DFT results

- Mo₂Ga₂C (#194), As on the Ga site (As_Ga), 1 out of 16: HSE12s density of states within about 0.4 eV of the Fermi level 0.293 states/eV per atom